DFT results

Q: What does PBEsol ΔSCF on r2SCAN+rVV10 geometries give for an O atom (in CH3O; bonded to C, and to Si of the surface; accepting an H bond from O) of reacted Hf(OMe)4 (split into C3H9HfO3 (on O and Si) and CH3O (on Si)) on dried amorphous SiO2, with strained, exposed Si and 1.4 free OH per nm² (coverage 0.69 per nm²) (remark: its lab check passed, but had no case like this; one small patch, and a learned potential made the glass; the surface is metastable, as it has a lower form; other products may be lower)?
A: The O 1s BE (vs. E_vac of the adsorbate-free surface, one-point calibration to experiment) is 538.09 eV and the O 1s CLS relative to the substrate component is -0.08 eV.

Q: What does optB88-vdW//rev-vdW-DF2 give for the reaction Al(C2H5)* + H* → Al* + C2H6* on Al/Co-terminated CoAl(110) (remark: this method puts whole depositions too far uphill)?
A: The reaction energy relative to isolated adsorbed species, without coadsorbate interactions is 0.80 eV.

Q: What does PBEsol ΔSCF on r2SCAN+rVV10 geometries give for a C atom (bonded to H and 2 C, and to Ir of the surface; one of 2 alike) of intact adsorbed Pt(MeCp)Me3 on bare Ir(111) (coverage 0.98 per nm²) (remark: not checked against measurements)?
A: The core-level C 1s binding-energy shift (relative to C bonded to H, 2 C and Pt in gaseous Pt(MeCp)Me3, 1.41, 1.43 and 2.33 Å from its heavy neighbours, after adding the adsorbate-free surface's work function) is -0.70 eV.

Task: estimate the HSE06 on r2SCAN geometries result for a Ga atom (bonded to 4 O at 1.82 to 1.84 Å) in amorphous In-Ga-Zn oxide (In:Ga:Zn = 1:1:2) (defect-free, quenched sample 5) (remark: such values missed their lab check; a learned potential made the glass).
Answer: C_Q (e²qQ/h) of ⁷¹Ga -7.5 MHz